First-principles data

Compound  Space group  System  Method  Largest host-atom relaxation distance [angstrom]
alpha-osmium tetraphosphide  P2_1/c  neutral Li interstitial (Li_i), simulation box of 30 atoms  DFT-r2SCAN  0.263
BaSc2Se4O12  P-1  neutral Se interstitial (Se_i), simulation box of 38 atoms  DFT-r2SCAN  1.150
LaPdCd  P31m  neutral Pd interstitial (Pd_i), simulation box of 27 atoms  DFT-r2SCAN  0.600
Ag7Al  Fm-3m  neutral Al interstitial, 32-atom cell  DFT-r2SCAN  1.200